Calculated properties

hybrid DFT (HSE06) gives neutral Mg_Cu (next to 2 Cu and 8 Zn) in MgCu3Zn9 (P-1, triclinic) (26-atom cell) a density of states within about 0.4 eV of the Fermi energy of 0.263 states/eV per atom.
PET-MAD-S 1.6 (machine-learned potential) predicts that ScTi2N3(010) (Immm, orthorhombic) (8.6 Å film) has a surface formation energy of 1.40 J/m2.
HISS predicts that Sn2OFBr(110) (Cmme, orthorhombic) (5.1 Å film) has a theoretical minimum direct energy gap of 3.799 eV.
r2SCAN+SOC predicts that a neutral Ge vacancy (4-fold site) in Ba2Zn4InGe3 (P-4m2) (30-atom cell) has a density of states within about 0.4 eV of the Fermi energy of 0.295 states/eV per atom.
AM05 predicts that Cu_Zn in Sr4Zn (I4/mmm, tetragonal) (1 in 5) has a density of states within about 0.4 eV of the Fermi energy of 0.908 states/eV per atom.
hybrid DFT (HSE06) predicts that Sn substituting for In (site 2 of 2) in Y3Sc2In2N7 (Imm2) (1 in 4) has a theoretical largest energy gap near the Fermi level of 1.551 eV and a theoretical highest occupied to lowest unoccupied eigenvalue gap of 0.000 eV.
DFT (r2SCAN) predicts that a neutral Ti vacancy in TiHf2C2N (P3m1) (24-atom cell, from the pure elements) has an E_form of 6.65 eV.
DFT-PBEsol gives Cs2TlAs (P2_1/m, monoclinic) a ΔH_f of -0.35 eV/atom.
DFT-PBEsol predicts that Ba2SiS4 (barium thiosilicate) (P2_1/m, monoclinic) (remark: doubtful) has a hole eff. mass (directional harmonic avg.) of 0.657 m_e.
hybrid DFT (HSE06) predicts that La2Pd6Al (P-3m1, trigonal) (remark: doubtful: it includes the strain energy of another functional's geometry) has a ΔH_f of -1.05 eV/atom.
DFT (r2SCAN) predicts that the (110) surface of Nb2Rh3Zn (P4/mmm) (8.1 Å film) has a surface formation energy of 2.30 J/m2.
DFT-PBEsol gives LaCo2SiP (I4mm, tetragonal) (remark: without LO-TO splitting) an ω_max(Γ) of 377 cm^-1.